| crystal | system | theory | remark | result |
|---|---|---|---|---|
| bare W(110) | AlCl3 adsorbed, 1.13 nm² cell, gas at 10 Pa | transition-state theory on rev-vdW-DF2//r2SCAN+rVV10 | this method missed its lab check on desorption | lg θ_eq for molecular adsorption at 250 °C, with no reactions considered 0.0 |
| amorphous Si3N4 with 4.3 NH2 and 4.3 NH per 100 Å² of surface | (1,3-cyclohexadiene)(p-cymene)ruthenium adsorbed on a full inhibitor layer of acetylacetone (enol) (bound by Hacac + NH2* → C5H7O2* + NH3; 3.4 per nm²), surface cell area 1.16 nm², p = 10 Pa | transition-state theory on r2SCAN+rVV10 | not checked against measurements; one patch of a glass that a learned potential made; the slab has a lower form; with estimated vibrations | lg θ_eq for molecular adsorption at 250 °C, with no reactions considered -8.0 |
| Ru (0001), bare | pentakis(dimethylamido)tantalum adsorbed on a full inhibitor layer of aniline (bound by aniline → C6H6N* + ½ H2; 1.9 per nm²), surface cell area 1.57 nm², p = 10 Pa | transition-state theory on r2SCAN+rVV10 | not checked against measurements; with estimated vibrations | lg θ_eq for molecular adsorption at 250 °C, with no reactions considered -5.6 |
| amorphous SiO2 with 4.1×10¹⁴ OH/cm² | Mo(CO)6 adsorbed on a full inhibitor layer of butyl(dimethylamino)dimethylsilane (bound by SiMe2(nBu)(NMe2) + H* → SiC6H15* + C2H7N; 2.1 per nm²), less one molecule per cell,, surface cell area 1.45 nm², p = 10 Pa | transition-state theory on HSE06-D3(BJ)//r2SCAN+rVV10 | not checked against measurements; one patch of a glass that a learned potential made; the slab has a lower form; with estimated vibrations | lg θ_eq for molecular adsorption at 250 °C, with no reactions considered -7.2 |
| pristine TiN(100) | tricarbonyl(trimethylenemethane)ruthenium adsorbed on a full inhibitor layer of pyridine (bound by pyridine → C5H4N* + ½ H2; 4.5 per nm²), less one molecule per cell,, surface cell area 1.78 nm², p = 10 Pa | transition-state theory on rev-vdW-DF2//r2SCAN+rVV10 | not checked against measurements; with estimated vibrations | lg θ_eq for molecular adsorption at 250 °C, with no reactions considered -10.7 |
| amorphous Al2O3 with 7.2×10¹⁴ OH/cm² | H2 adsorbed on a full inhibitor layer of acetylacetone (enol) (bound by Hacac + OH* → C5H7O2* + H2O; 3.6 per nm²), surface cell area 1.11 nm², p = 10 Pa | transition-state theory on ωB97M-V//r2SCAN+rVV10 | r2SCAN+rVV10 missed its lab check on layers' densities and losses; one patch of a glass that a learned potential made; the slab has a lower form | lg θ_eq for molecular adsorption at 250 °C, with no reactions considered -7.7 |
| Cu (111), bare | FC6H4NH2 adsorbed, surface cell area 0.88 nm², p = 10 Pa | transition-state theory on r2SCAN+rVV10 | - | lg θ_eq for molecular adsorption at 250 °C, with no reactions considered -2.8 |
| Cu2O(100) with 5.6 bridging OH per nm² (a model of copper's native oxide) | MoCl5 adsorbed on a full inhibitor layer of butylphosphonic acid (bound by BuPO3H2 + OH* → PC4H10O3* + H2O; 5.6 per nm²), less one molecule per cell,, 1.43 nm² cell, gas at 10 Pa | transition-state theory on optB88-vdW//r2SCAN+rVV10 | not checked against measurements; its electronic state is in doubt; the adsorbed precursor is ionized, so this holds only at about one per cell; the reference layer relaxed to a lower form; with estimated vibrations | lg θ_eq for molecular adsorption at 400 °C, with no reactions considered -3.9 |
| Mo (110), bare | tetrakis(dimethylamido)molybdenum adsorbed on a full inhibitor layer of acetylacetone (enol) (bound by Hacac → C5H7O2* + ½ H2; 3.3 per nm²), surface cell area 1.54 nm², p = 10 Pa | transition-state theory on optB88-vdW//r2SCAN+rVV10 | not checked against measurements; with estimated vibrations | lg θ_eq for molecular adsorption at 250 °C, with no reactions considered -7.0 |